Calculated properties

ordered Ge1.5Si1.5N4 (Pm, monoclinic) was studied in HSE06@PBE, where its calculated Eg^dir equals 4.961 eV.